Relaxed structures from a DFT study of these cases:
- a Si vacancy with added 2 H near the interface of Si4O5N2 on Si(001)
- a Si vacancy near the interface of Si4O5N2 on Si(001)

They can include metastable forms and reference structures, such as a clean host or a free molecule. Learned potentials proposed many of the starting structures, and made any amorphous part.

A periodic cell (H8N22O54Si153, charge -2), relaxed in r2SCAN:
237
Lattice="11.5491 0 0 0 11.5491 0 -0.5436 -0.5228 28.8671" pbc="T T T"
O 10.904 7.292 0.149
O 0.392 11.346 0.286
O 3.298 11.32 0.312
Si 10.296 11.416 0.493
Si 2.194 3.557 0.641
Si 9.293 3.842 0.577
O 5.148 6.022 0.586
Si 4.566 7.53 0.647
Si 4.941 11.247 0.625
Si 5.199 3.286 0.822
Si 9.461 7.444 0.996
Si 2.265 7.587 1.007
Si 1.84 11.348 1.113
Si 9.554 1.785 1.809
O 5.55 8.073 1.826
Si 5.465 5.236 2.038
Si 1.78 5.522 2.009
Si 9.543 9.576 1.955
Si 5.479 1.456 2.127
Si 1.831 1.826 2.221
Si 9.361 5.517 2.23
Si 5.526 9.661 2.288
Si 1.81 9.421 2.373
Si 7.575 1.718 3.261
Si 11.348 1.855 3.408
Si 7.377 5.605 3.422
Si 11.393 5.556 3.422
Si 7.609 9.649 3.391
Si 3.634 5.557 3.497
Si 11.33 9.451 3.511
Si 3.689 1.722 3.625
Si 3.679 9.561 3.738
Si 7.485 3.647 4.736
Si 7.489 7.607 4.712
Si 7.576 -0.069 4.82
Si 11.346 7.494 4.812
Si 11.355 11.444 4.785
Si 3.686 3.686 4.909
Si 11.369 3.7 4.856
Si 3.685 7.507 4.873
Si 3.634 11.444 5.05
Si 9.4 7.526 6.142
Si 9.469 -0.109 6.198
Si 1.737 3.68 6.237
Si 5.628 3.672 6.213
Si 9.406 3.699 6.163
Si 1.725 7.529 6.191
Si 5.627 7.549 6.187
Si 5.65 11.421 6.224
Si 1.66 11.431 6.257
Si 1.7 9.469 7.541
Si 9.439 9.473 7.514
Si 1.716 1.779 7.617
Si 5.61 1.769 7.589
Si 9.447 1.796 7.574
Si 1.737 5.623 7.584
Si 5.636 5.621 7.559
Si 9.412 5.624 7.551
Si 5.607 9.474 7.556
Si 3.672 1.751 8.931
Si 7.52 1.771 8.933
Si 3.688 5.63 8.929
Si 11.348 5.628 8.938
Si 3.641 9.487 8.879
Si 7.53 9.477 8.913
Si 11.35 9.477 8.914
Si 11.357 1.78 8.966
Si 7.523 5.627 8.958
Si -0.18 -0.163 10.316
Si 3.654 -0.175 10.291
Si 7.514 -0.153 10.289
Si -0.179 3.693 10.31
Si 3.677 3.674 10.278
Si 7.51 3.679 10.286
Si -0.175 7.582 10.29
Si 3.651 7.59 10.272
Si 7.527 7.574 10.299
Si 9.43 3.649 11.631
Si 9.46 7.594 11.65
Si 5.576 7.653 11.629
Si 1.758 -0.193 11.698
Si 5.574 -0.167 11.652
Si 9.43 -0.163 11.656
Si 1.765 3.668 11.661
Si 5.589 3.699 11.651
Si 1.743 7.554 11.684
Si 9.496 5.603 12.882
Si 5.496 5.702 12.897
Si 5.559 1.748 13.011
Si 9.429 1.74 13.038
Si 1.748 5.59 13.006
Si 1.743 1.741 13.058
Si 1.801 9.454 13.115
Si 5.61 9.534 13.114
Si 9.45 9.508 13.063
Si 7.51 5.794 14.048
Si -0.208 5.494 14.315
Si -0.203 1.656 14.42
Si 7.474 1.725 14.381
Si 3.676 1.795 14.437
Si 3.66 5.749 14.393
Si -0.18 9.33 14.402
Si 3.738 9.401 14.546
Si 7.562 9.601 14.511
Si 7.318 3.865 15.279
Si 0.085 7.375 15.632
Si 7.594 7.541 15.627
Si 3.635 3.796 15.727
Si 3.726 -0.131 15.809
Si -0.285 3.555 15.79
Si -0.187 11.251 15.788
Si 7.621 -0.024 16.05
Si 3.636 7.504 15.993
Si 9.073 3.86 16.722
Si 9.615 7.104 16.716
Si 5.626 4.48 16.796
Si 5.763 6.847 16.888
Si 1.731 0.112 17.037
H 1.694 1.61 17.021
Si 1.693 4.117 17.037
Si 5.572 -0.037 17.303
H 1.554 5.578 17.255
N 9.314 5.431 17.364
Si 9.693 -0.049 17.463
H 1.808 7.899 17.474
O 8.311 2.771 17.781
O 1.227 8.301 18.164
O 5.361 10.123 18.223
O 6.045 3.967 18.349
N 5.653 1.35 18.438
N 9.774 7.626 18.41
O 10.256 1.109 18.535
O 2.026 3.508 18.533
O 6.248 6.992 18.485
O 9.479 10.24 18.471
Si 6.904 2.613 18.596
Si 9.68 5.998 18.901
Si 1.833 -0.044 19.395
O 11.086 5.386 19.443
Si 9.394 8.925 19.406
N 3.558 -0.094 19.629
O 3.392 8.683 19.601
Si 4.417 9.942 19.552
Si 1.765 8.466 19.663
Si 4.545 1.32 19.798
Si 7.119 7.063 19.838
Si 10.855 1.32 20.042
N 1.032 1.467 20.019
N 7.801 8.659 20.003
O 7.41 2.323 20.106
Si 1.924 3 20.053
N 8.464 5.914 20.094
N 1.193 10.055 20.176
N 3.483 2.507 20.617
O 1.319 7.113 20.562
Si 0.435 5.707 20.75
O 7.568 -0.306 20.806
O 10.36 9.041 20.772
O 5.412 9.707 20.814
O 10.545 0.018 20.946
O 10.146 2.523 20.885
O 1.339 4.314 20.932
H 6.15 6.839 20.917
Si 7.018 9.739 21.048
Si 7.059 1.183 21.223
Si -0.147 10.227 21.218
N 5.384 1.152 21.355
Si 9.012 5.649 21.688
N 10.753 5.88 22
H 2.943 0.473 22.12
Si 3.895 1.585 22.085
Si 9.256 2.679 22.249
O 8.635 4.167 22.229
O 8.004 1.656 22.452
O 8.107 6.685 22.555
O 7.317 9.269 22.594
O 0.44 10.406 22.739
Si 7.232 7.813 23.294
O 5.641 7.425 23.361
O 10.183 2.438 23.551
O 3.951 2.038 23.659
H 1.332 4.822 23.683
Si 10.959 6.168 23.684
O 10.799 7.755 24.051
Si 0.981 10.908 24.198
H 7.07 4.398 24.305
N 0.856 5.468 24.298
O 3.223 8.089 24.335
O 2.499 -0.067 24.387
O 9.662 5.543 24.457
O 0.063 0.582 24.713
Si 4.707 7.511 24.677
Si 3.575 1.036 24.92
Si 10.464 1.684 24.946
N 7.833 7.749 24.906
N 0.873 9.487 25.146
N 7.112 4.95 25.15
Si 8.388 6.088 25.299
Si 10.899 8.755 25.328
O 4.903 0.257 25.426
O 4.6 6.023 25.359
O 9.784 9.921 25.421
Si 2.194 8.504 25.545
O 9.179 0.926 25.583
N 5.375 8.614 25.816
O 10.932 2.813 25.991
Si 1.345 5.551 25.951
Si 7.057 8.826 26.021
N 7.265 10.549 26.018
O 3.03 1.949 26.14
Si 5.736 5.141 26.15
O 1.814 7.077 26.218
Si 8.892 11.019 26.231
O 2.477 4.472 26.378
Si 5.925 -0.088 26.654
O 10.867 7.913 26.704
O 2.962 9.381 26.652
N 5.099 3.671 26.781
N 8.864 6.149 26.93
Si 3.402 3.291 27.008
N 0.005 5.264 27
Si 4.455 9.095 27.171
O 6.48 1.293 27.297
Si -0.402 3.631 27.356
O 6.291 6.029 27.402
Si 10.451 6.511 27.413
O 7.453 8.376 27.539
O 9.224 11.018 27.823
Si 6.081 2.753 27.921
Si 7.624 6.789 27.937
N 5.101 10.529 27.883
O 0.735 2.833 28.17
O 4.371 7.875 28.208
O 7.452 3.435 28.442
O 9.916 3.632 28.372
H 1.203 7.317 28.52
N 3.194 2.994 28.722

A periodic cell (H8N22O54Si153, charge -2), relaxed in r2SCAN:
237
Lattice="11.5491 0 0 0 11.5491 0 -0.5436 -0.5228 28.8671" pbc="T T T"
O 10.91 7.288 0.137
O 0.391 11.349 0.296
O 3.295 11.321 0.312
Si 10.296 11.41 0.505
Si 2.193 3.559 0.648
Si 9.302 3.838 0.567
O 5.134 6.021 0.584
Si 4.561 7.533 0.645
Si 4.938 11.245 0.622
Si 5.191 3.281 0.825
Si 9.471 7.443 0.989
Si 2.263 7.592 1.015
Si 1.841 11.352 1.12
Si 9.556 1.786 1.812
O 5.547 8.072 1.824
Si 5.461 5.237 2.034
Si 1.785 5.526 2.019
Si 9.546 9.573 1.962
Si 5.475 1.453 2.131
Si 1.832 1.829 2.231
Si 9.372 5.515 2.222
Si 5.524 9.66 2.285
Si 1.81 9.427 2.383
Si 7.571 1.723 3.265
Si 11.346 1.859 3.415
Si 7.379 5.608 3.41
Si 11.394 5.558 3.43
Si 7.603 9.651 3.39
Si 3.64 5.559 3.506
Si 11.33 9.458 3.522
Si 3.689 1.724 3.636
Si 3.682 9.566 3.744
Si 7.476 3.656 4.735
Si 7.482 7.609 4.707
Si 7.565 -0.067 4.821
Si 11.342 7.499 4.819
Si 11.349 11.452 4.796
Si 3.687 3.688 4.922
Si 11.363 3.703 4.867
Si 3.686 7.512 4.879
Si 3.633 11.448 5.06
Si 9.389 7.535 6.141
Si 9.453 -0.101 6.199
Si 1.733 3.685 6.247
Si 5.629 3.679 6.231
Si 9.39 3.708 6.165
Si 1.723 7.536 6.195
Si 5.626 7.557 6.194
Si 5.645 11.432 6.24
Si 1.658 -0.109 6.266
Si 9.397 5.635 7.549
Si 1.695 9.478 7.546
Si 9.424 9.482 7.516
Si 1.712 1.787 7.63
Si 5.608 1.777 7.619
Si 9.414 1.804 7.573
Si 1.728 5.633 7.59
Si 5.63 5.634 7.573
Si 5.604 9.481 7.569
Si 11.325 1.792 8.94
Si 3.676 5.645 8.939
Si 11.332 5.643 8.932
Si 3.633 9.5 8.889
Si 7.526 9.487 8.93
Si 11.336 9.489 8.907
Si 3.664 1.77 8.958
Si 7.512 1.776 8.981
Si 7.518 5.642 8.971
Si 3.641 -0.166 10.309
Si 7.511 -0.166 10.343
Si 11.339 -0.138 10.288
Si 3.655 3.703 10.306
Si 7.501 3.708 10.317
Si 11.341 3.696 10.281
Si 3.63 7.607 10.283
Si 7.53 7.587 10.319
Si 11.353 7.598 10.286
Si 9.436 3.679 11.642
Si 5.565 7.667 11.628
Si 5.553 -0.179 11.696
Si 9.451 -0.183 11.698
Si 1.71 -0.146 11.668
Si 1.709 3.699 11.651
Si 5.575 3.73 11.683
Si 1.71 7.583 11.683
Si 9.462 7.598 11.679
Si 9.571 5.617 12.923
Si 5.491 5.749 12.932
Si 1.72 1.778 13.042
Si 5.552 1.763 13.017
Si 9.429 1.757 13.026
Si 1.65 5.612 12.994
Si 1.714 9.515 13.072
Si 9.494 9.486 13.137
Si 5.575 9.499 13.159
Si 7.551 5.793 14.031
Si 3.565 5.777 14.323
Si -0.215 1.726 14.411
Si 7.48 1.718 14.372
Si 3.658 1.836 14.419
Si -0.193 5.716 14.468
Si -0.138 9.322 14.543
Si 3.601 9.435 14.488
Si 7.567 9.595 14.527
Si 7.344 3.857 15.262
Si 7.87 7.532 15.595
Si 3.619 3.858 15.694
Si -0.218 -0.216 15.771
Si 3.695 -0.101 15.767
Si -0.277 3.632 15.753
Si 2.996 7.535 15.83
Si 7.613 -0.029 16.05
Si 0.537 7.699 16.241
H 4.913 7.633 16.609
Si 9.094 3.861 16.713
Si 5.638 4.473 16.754
Si 9.866 7.104 16.791
Si 6.121 6.785 16.938
Si 1.712 0.201 16.983
H 1.7 1.697 16.97
Si 1.688 4.128 17.029
Si 5.546 -0.031 17.257
H 1.554 5.592 17.288
N 9.341 5.438 17.357
Si 9.676 -0.075 17.481
O 8.309 2.791 17.783
O 0.985 8.319 17.855
O 5.326 10.115 18.144
O 6.018 3.944 18.311
N 5.634 1.334 18.416
O 2.048 3.516 18.515
O 6.383 6.866 18.546
N 9.787 7.569 18.513
O 9.478 10.184 18.465
O 10.204 1.077 18.57
Si 6.889 2.6 18.575
Si 9.636 5.931 18.933
Si 1.799 -0.021 19.317
Si 1.594 8.47 19.333
O 3.238 8.702 19.3
O 11.018 5.245 19.445
Si 4.33 9.903 19.43
Si 9.39 8.902 19.453
N 3.52 -0.109 19.585
Si 4.522 1.291 19.776
Si 7.16 7.013 19.934
N 1.009 1.482 19.989
Si 1.921 3.006 20.031
N 7.797 8.622 20.042
N 1.099 10.054 19.991
Si 10.836 1.317 20.057
O 7.379 2.3 20.091
N 8.451 5.835 20.144
O 1.214 7.114 20.287
N 3.472 2.492 20.598
Si 0.414 5.696 20.675
O 5.323 9.601 20.694
O 7.489 -0.349 20.775
O 10.345 9.048 20.817
O 10.12 2.52 20.893
O 1.36 4.338 20.902
O 10.556 0.026 20.991
H 6.142 6.816 20.969
Si 6.922 9.7 21.014
Si 7.025 1.153 21.201
Si -0.123 10.223 21.175
N 5.351 1.112 21.338
Si 9.031 5.618 21.729
N 10.775 5.881 21.984
H 2.899 0.476 22.105
Si 3.87 1.571 22.066
Si 9.233 2.65 22.259
O 8.635 4.148 22.286
O 7.979 1.621 22.427
O 8.123 6.693 22.555
O 7.191 9.251 22.575
O 0.563 10.378 22.662
Si 7.206 7.798 23.287
O 5.631 7.353 23.374
O 3.948 2.028 23.641
O 10.159 2.401 23.555
H 1.382 4.876 23.661
Si 10.978 6.175 23.671
O 10.798 7.761 24.03
Si 1.017 10.883 24.151
H 7.068 4.401 24.305
N 0.868 5.474 24.294
O 3.223 8.064 24.335
O 2.523 -0.083 24.387
O 9.674 5.553 24.444
O 0.064 0.54 24.646
Si 4.703 7.485 24.688
Si 3.587 1.033 24.911
Si 10.486 1.651 24.937
N 7.83 7.753 24.892
N 0.882 9.474 25.117
N 7.117 4.953 25.15
Si 8.394 6.093 25.286
Si 10.906 8.75 25.315
O 4.921 0.267 25.422
O 4.594 6.007 25.389
O 9.788 9.909 25.425
Si 2.195 8.491 25.541
O 9.209 0.912 25.61
N 5.374 8.608 25.809
O 10.991 2.779 25.97
Si 1.351 5.544 25.95
Si 7.056 8.825 26.013
N 7.27 10.547 26.018
O 3.037 1.945 26.132
Si 5.745 5.131 26.162
O 1.823 7.068 26.229
Si 8.899 11.004 26.243
O 2.478 4.462 26.38
O 2.961 9.377 26.644
Si 5.933 -0.089 26.656
O 10.885 7.9 26.687
N 5.105 3.66 26.787
N 8.869 6.155 26.917
Si 3.406 3.283 27.007
N 0.002 5.248 26.985
Si 4.453 9.094 27.164
O 6.492 1.287 27.309
Si -0.398 3.611 27.337
O 6.3 6.018 27.415
Si 10.457 6.504 27.401
O 7.452 8.373 27.531
O 9.22 10.993 27.836
Si 6.079 2.744 27.932
Si 7.632 6.789 27.932
N 5.097 10.529 27.877
O 0.724 2.83 28.188
O 4.37 7.875 28.204
O 9.891 3.602 28.317
O 7.437 3.438 28.467
H 1.197 7.319 28.528
N 3.189 2.988 28.721

A periodic cell (H8N22O54Si153, charge -1, net moment 1 μB), relaxed in r2SCAN:
237
Lattice="11.5491 0 0 0 11.5491 0 -0.5436 -0.5228 28.8671" pbc="T T T"
O 10.919 7.288 0.134
O 3.304 11.325 0.319
O 0.4 11.354 0.303
Si 10.305 11.411 0.506
Si 9.308 3.838 0.559
O 5.141 6.025 0.589
Si 4.57 7.538 0.649
Si 4.947 11.249 0.622
Si 2.199 3.563 0.654
Si 5.193 3.283 0.826
Si 9.48 7.446 0.986
Si 2.272 7.599 1.019
Si 1.85 11.357 1.124
Si 9.565 1.789 1.81
O 5.553 8.075 1.834
Si 5.47 5.239 2.035
Si 1.796 5.532 2.023
Si 9.558 9.574 1.962
Si 5.483 1.457 2.134
Si 1.842 1.834 2.237
Si 9.386 5.517 2.216
Si 5.533 9.665 2.286
Si 1.822 9.433 2.388
Si 7.581 1.728 3.263
Si 11.354 1.865 3.415
Si 7.392 5.612 3.405
Si 11.404 5.565 3.429
Si 7.615 9.656 3.389
Si 3.652 5.566 3.51
Si 11.34 9.464 3.523
Si 3.7 1.73 3.639
Si 3.694 9.576 3.749
Si 7.488 3.662 4.732
Si 7.493 7.614 4.703
Si 7.576 -0.059 4.818
Si 11.352 7.505 4.817
Si 11.358 11.46 4.795
Si 3.699 3.694 4.925
Si 11.373 3.711 4.864
Si 3.698 7.52 4.88
Si 3.645 -0.092 5.066
Si 9.399 7.544 6.137
Si 5.661 -0.106 6.244
Si 9.462 -0.091 6.199
Si 1.742 3.694 6.244
Si 5.644 3.686 6.23
Si 9.401 3.718 6.161
Si 1.733 7.545 6.192
Si 5.639 7.565 6.192
Si 1.667 -0.098 6.266
Si 9.407 5.645 7.544
Si 1.703 9.487 7.543
Si 9.433 9.491 7.511
Si 1.719 1.799 7.629
Si 5.63 1.788 7.624
Si 9.425 1.816 7.571
Si 1.737 5.641 7.587
Si 5.644 5.642 7.57
Si 5.617 9.49 7.566
Si 3.678 1.783 8.948
Si 11.333 1.805 8.942
Si 3.688 5.654 8.931
Si 11.34 5.653 8.928
Si 3.643 9.511 8.88
Si 7.538 9.498 8.928
Si 11.344 9.5 8.902
Si 7.536 1.794 8.995
Si 7.53 5.652 8.969
Si 3.651 -0.151 10.294
Si 7.527 -0.156 10.344
Si 11.341 -0.13 10.286
Si 3.672 3.713 10.296
Si 7.527 3.733 10.334
Si 11.345 3.711 10.283
Si -0.191 7.608 10.279
Si 3.643 7.617 10.271
Si 7.542 7.596 10.315
Si 1.718 -0.126 11.649
Si 1.722 3.691 11.631
Si 5.574 7.68 11.617
Si 5.561 -0.156 11.678
Si 9.462 -0.167 11.709
Si 5.587 3.743 11.68
Si 9.459 3.712 11.675
Si 1.721 7.59 11.665
Si 9.473 7.613 11.679
Si 5.525 5.763 12.923
Si 1.717 1.784 13.041
Si 5.561 1.775 13.013
Si 9.431 1.775 13.036
Si 1.672 5.608 12.962
Si 9.59 5.664 12.967
Si 1.718 9.533 13.043
Si 5.6 9.52 13.132
Si 9.488 9.49 13.144
Si 7.56 5.812 14.061
Si 3.588 5.734 14.296
Si -0.217 1.734 14.418
Si 7.479 1.73 14.378
Si 3.66 1.842 14.403
Si 3.622 9.508 14.443
Si -0.125 5.701 14.491
Si -0.124 9.363 14.529
Si 7.56 9.615 14.533
Si 7.335 3.869 15.269
Si 2.909 7.575 15.607
Si 7.771 7.559 15.627
Si 3.609 3.842 15.701
Si -0.224 -0.203 15.786
Si 3.696 -0.076 15.771
Si -0.284 3.629 15.784
Si 7.608 -0.016 16.057
Si 0.471 7.676 16.174
Si 9.072 3.871 16.73
H 4.746 7.585 16.731
Si 5.623 4.461 16.764
Si 9.785 7.131 16.84
Si 1.711 0.209 16.98
H 1.703 1.704 16.964
Si 1.683 4.117 17.044
Si 6.015 6.786 16.99
Si 5.544 -0.033 17.265
H 1.567 5.584 17.296
N 9.304 5.452 17.368
Si 9.661 -0.084 17.498
O 8.295 2.793 17.792
O 0.996 8.23 17.787
O 5.311 10.103 18.129
O 6.001 3.931 18.314
N 5.623 1.323 18.424
O 2.061 3.504 18.519
N 9.782 7.565 18.546
O 9.457 10.168 18.469
O 10.189 1.067 18.578
Si 6.876 2.591 18.589
O 6.364 6.841 18.575
Si 9.622 5.919 18.952
O 3.217 8.686 19.241
Si 1.787 -0.037 19.308
Si 1.572 8.437 19.285
O 11.004 5.221 19.439
Si 4.312 9.884 19.415
Si 9.37 8.899 19.481
N 3.506 -0.129 19.58
Si 4.51 1.272 19.787
N 1.07 10.024 19.941
N 1.002 1.466 19.978
Si 1.917 2.989 20.036
Si 7.145 6.995 19.964
Si 10.828 1.304 20.066
O 7.365 2.291 20.1
N 7.776 8.609 20.052
N 8.438 5.82 20.157
O 1.196 7.093 20.252
N 3.464 2.474 20.603
Si 0.402 5.678 20.67
O 5.299 9.578 20.678
O 7.47 -0.363 20.768
O 10.331 9.038 20.835
O 10.112 2.504 20.9
O 1.349 4.321 20.895
O 10.56 0.006 20.99
H 6.125 6.799 20.995
Si 6.897 9.689 21.02
Si 7.015 1.138 21.21
Si -0.118 10.203 21.17
N 5.34 1.091 21.344
Si 9.024 5.608 21.744
N 10.771 5.871 21.981
H 2.889 0.467 22.11
Si 3.863 1.56 22.078
Si 9.225 2.639 22.268
O 8.624 4.136 22.29
O 7.976 1.603 22.43
O 8.119 6.696 22.553
O 7.168 9.247 22.578
O 0.602 10.362 22.637
Si 7.199 7.794 23.296
O 5.629 7.342 23.38
O 3.945 2.022 23.646
O 10.153 2.402 23.562
H 1.365 4.85 23.667
Si 10.979 6.172 23.671
O 10.799 7.759 24.023
Si 1.028 10.872 24.139
H 7.066 4.395 24.312
N 0.869 5.472 24.291
O 3.225 8.063 24.338
O 2.53 -0.09 24.39
O 9.669 5.552 24.436
O 0.063 0.528 24.609
Si 4.702 7.482 24.696
Si 3.59 1.027 24.92
Si 10.498 1.642 24.936
N 7.831 7.752 24.895
N 0.885 9.469 25.108
N 7.115 4.954 25.153
Si 8.394 6.091 25.288
Si 10.908 8.746 25.311
O 4.929 0.268 25.424
O 4.591 6.007 25.401
O 9.791 9.904 25.425
Si 2.197 8.487 25.543
O 9.225 0.908 25.619
N 5.376 8.609 25.811
Si 1.353 5.54 25.949
O 11.026 2.762 25.965
Si 7.058 8.825 26.017
N 7.276 10.547 26.021
O 3.04 1.937 26.141
Si 5.745 5.131 26.168
O 1.824 7.063 26.229
Si 8.907 11 26.246
O 2.478 4.454 26.377
O 2.96 9.373 26.649
Si 5.941 -0.087 26.658
O 10.89 7.893 26.68
N 5.106 3.658 26.79
N 8.872 6.153 26.918
Si 3.408 3.281 27.009
N 0.004 5.242 26.983
Si 4.455 9.096 27.166
O 6.5 1.288 27.314
Si -0.391 3.602 27.332
O 6.303 6.017 27.42
Si 10.462 6.5 27.398
O 7.456 8.372 27.534
O 9.228 10.985 27.839
Si 6.082 2.744 27.933
Si 7.636 6.789 27.933
N 5.101 10.532 27.878
O 0.721 2.83 28.204
O 4.379 7.882 28.212
O 9.883 3.586 28.293
O 7.432 3.444 28.481
H 1.204 7.323 28.533
N 3.191 2.991 28.725

A periodic cell (H8N22O54Si153, charge -1, net moment 1 μB), relaxed in r2SCAN:
237
Lattice="11.5491 0 0 0 11.5491 0 -0.5436 -0.5228 28.8671" pbc="T T T"
O 10.919 7.286 0.131
O 3.308 11.324 0.319
O 0.404 11.354 0.301
Si 10.309 11.411 0.504
Si 9.31 3.838 0.557
O 5.148 6.025 0.589
Si 4.576 7.537 0.648
Si 4.951 11.248 0.621
Si 2.2 3.565 0.656
Si 5.194 3.284 0.823
Si 9.482 7.446 0.983
Si 2.277 7.597 1.019
Si 1.854 11.357 1.124
Si 9.569 1.789 1.809
O 5.559 8.074 1.832
Si 5.475 5.237 2.034
Si 1.801 5.532 2.027
Si 9.563 9.573 1.961
Si 5.488 1.457 2.132
Si 1.846 1.833 2.237
Si 9.391 5.517 2.215
Si 5.539 9.664 2.285
Si 1.826 9.432 2.388
Si 7.586 1.727 3.262
Si 11.358 1.864 3.415
Si 7.398 5.608 3.406
Si 11.408 5.564 3.43
Si 7.621 9.655 3.389
Si 3.659 5.564 3.511
Si 11.345 9.462 3.523
Si 3.706 1.728 3.638
Si 3.699 9.574 3.748
Si 7.496 3.659 4.734
Si 7.501 7.612 4.703
Si 7.583 -0.061 4.819
Si 11.358 7.504 4.818
Si 11.364 11.458 4.796
Si 3.706 3.691 4.925
Si 11.379 3.709 4.866
Si 3.705 7.518 4.88
Si 3.651 11.455 5.066
Si 9.406 7.541 6.138
Si 5.668 -0.109 6.243
Si 9.469 -0.093 6.201
Si 1.75 3.692 6.245
Si 5.652 3.683 6.231
Si 9.409 3.714 6.165
Si 1.74 7.542 6.192
Si 5.646 7.563 6.192
Si 1.674 -0.102 6.265
Si 9.414 5.642 7.546
Si 1.711 9.483 7.542
Si 9.44 9.488 7.513
Si 1.729 1.795 7.629
Si 5.639 1.784 7.624
Si 9.435 1.811 7.577
Si 1.745 5.638 7.587
Si 5.652 5.639 7.57
Si 5.625 9.487 7.566
Si 3.687 1.778 8.948
Si 11.347 1.8 8.947
Si 11.348 5.65 8.929
Si 3.696 5.65 8.931
Si 3.652 9.507 8.88
Si 7.545 9.494 8.93
Si 11.353 9.495 8.903
Si 7.543 1.788 8.999
Si 7.537 5.649 8.971
Si 3.665 -0.157 10.296
Si 7.535 -0.162 10.35
Si -0.192 -0.137 10.291
Si -0.195 3.708 10.287
Si 3.681 3.708 10.296
Si 7.531 3.729 10.336
Si -0.184 7.604 10.28
Si 3.651 7.614 10.272
Si 7.547 7.593 10.317
Si 1.733 3.688 11.633
Si 5.58 7.677 11.624
Si 5.57 -0.164 11.687
Si 9.476 -0.172 11.709
Si 1.737 -0.133 11.655
Si 5.592 3.74 11.683
Si 9.465 3.706 11.674
Si 1.729 7.586 11.665
Si 9.479 7.609 11.679
Si 5.527 5.76 12.929
Si 1.728 1.781 13.043
Si 5.571 1.771 13.016
Si 9.441 1.769 13.035
Si 1.673 5.603 12.963
Si 9.59 5.658 12.962
Si 1.737 9.526 13.05
Si 5.609 9.514 13.147
Si 9.504 9.485 13.143
Si 7.562 5.81 14.062
Si 3.589 5.72 14.303
Si -0.207 1.729 14.417
Si 7.491 1.725 14.378
Si 3.671 1.839 14.408
Si -0.13 5.703 14.482
Si -0.11 9.355 14.529
Si 3.634 9.498 14.472
Si 7.579 9.618 14.532
Si 7.342 3.865 15.27
Si 7.809 7.563 15.616
Si 3.615 3.834 15.711
Si 2.941 7.554 15.651
Si -0.215 -0.207 15.785
Si 3.702 -0.075 15.782
Si -0.279 3.628 15.775
Si 7.617 -0.017 16.061
Si 0.499 7.678 16.178
Si 9.082 3.872 16.728
Si 5.635 4.456 16.765
Si 9.821 7.126 16.831
Si 6.037 6.783 16.925
Si 1.715 0.212 16.986
H 1.707 1.707 16.966
Si 1.683 4.114 17.044
H 3.639 7.428 16.973
Si 5.551 -0.034 17.271
H 1.564 5.582 17.289
N 9.334 5.451 17.359
Si 9.671 -0.08 17.496
O 8.303 2.802 17.797
O 1.031 8.248 17.79
O 5.31 10.103 18.135
O 6.002 3.933 18.319
N 5.63 1.326 18.426
O 2.058 3.51 18.523
O 6.356 6.864 18.526
N 9.799 7.568 18.539
O 9.469 10.171 18.465
O 10.197 1.072 18.576
Si 6.883 2.595 18.591
Si 9.629 5.923 18.945
Si 1.79 -0.032 19.315
Si 1.581 8.444 19.297
O 3.225 8.691 19.277
O 11.005 5.221 19.442
Si 4.318 9.891 19.427
Si 9.376 8.9 19.473
N 3.51 -0.122 19.585
Si 4.515 1.278 19.789
Si 7.135 7.005 19.925
N 1.071 10.031 19.946
N 1.005 1.471 19.984
Si 1.919 2.994 20.041
N 7.777 8.614 20.034
Si 10.831 1.308 20.067
O 7.371 2.295 20.102
N 8.431 5.828 20.137
O 1.196 7.098 20.256
N 3.468 2.481 20.605
Si 0.401 5.681 20.672
O 5.309 9.589 20.687
O 7.479 -0.357 20.765
O 10.329 9.043 20.832
O 10.117 2.509 20.901
O 1.35 4.326 20.901
O 10.56 0.011 20.992
H 6.112 6.806 20.952
Si 6.909 9.693 21.015
Si 7.021 1.142 21.211
Si -0.12 10.206 21.171
N 5.345 1.097 21.345
Si 9.015 5.614 21.728
N 10.764 5.877 21.975
H 2.894 0.471 22.111
Si 3.868 1.564 22.079
Si 9.226 2.647 22.267
O 8.619 4.142 22.276
O 7.98 1.607 22.432
O 8.108 6.696 22.541
O 7.184 9.25 22.571
O 0.599 10.36 22.638
Si 7.2 7.797 23.29
O 5.627 7.354 23.373
O 3.947 2.026 23.648
O 10.15 2.418 23.565
H 1.358 4.849 23.661
Si 10.973 6.174 23.666
O 10.798 7.76 24.023
Si 1.026 10.874 24.137
H 7.063 4.398 24.307
N 0.864 5.473 24.285
O 3.225 8.069 24.335
O 2.527 -0.086 24.389
O 9.664 5.553 24.43
O 0.058 0.531 24.599
Si 4.702 7.487 24.691
Si 3.589 1.029 24.92
Si 10.498 1.648 24.933
N 7.83 7.753 24.89
N 7.113 4.955 25.15
N 0.883 9.472 25.109
Si 8.391 6.092 25.285
Si 10.908 8.748 25.309
O 4.928 0.267 25.424
O 4.592 6.012 25.394
O 9.79 9.907 25.422
Si 2.196 8.49 25.54
O 9.225 0.912 25.618
N 5.377 8.612 25.809
Si 1.351 5.541 25.942
O 11.034 2.76 25.966
Si 7.059 8.828 26.013
N 7.277 10.549 26.019
O 3.039 1.938 26.141
Si 5.743 5.134 26.163
O 1.821 7.064 26.222
Si 8.907 11.003 26.244
O 2.475 4.455 26.372
O 2.96 9.372 26.649
Si 5.941 -0.085 26.656
O 10.889 7.896 26.68
N 5.105 3.662 26.788
N 8.871 6.154 26.914
Si 3.406 3.283 27.007
N 0.003 5.242 26.979
Si 4.456 9.097 27.164
O 6.5 1.291 27.31
Si -0.39 3.604 27.331
O 6.302 6.02 27.415
Si 10.461 6.501 27.394
O 7.457 8.373 27.529
O 9.231 10.988 27.837
Si 6.081 2.746 27.931
Si 7.635 6.79 27.929
N 5.103 10.532 27.877
O 0.718 2.835 28.209
O 4.382 7.883 28.212
O 9.878 3.585 28.284
O 7.429 3.446 28.484
H 1.207 7.318 28.533
N 3.191 2.994 28.724
